With PBEsol on r2SCAN+rVV10 geometries, we obtain for a shorted MIM capacitor with a wurtzite Al0.67Sc0.33N(0001) dielectric and Mo(110) electrodes (8 cation planes thick, ordered alloy with zigzag chains of the rarer cation, bcc Mo strained to fit the film, abrupt single-domain model, with 1/3 N removed and 1/3 O added for each outermost cation at its top interface, polarized toward the top interface) (remark: not checked against measurements; includes any change in the interface's reconstruction) an energy change from the stoichiometric interface, relative to N2 and O2 at 0 K, uncorrected of -2.95 eV per N replaced.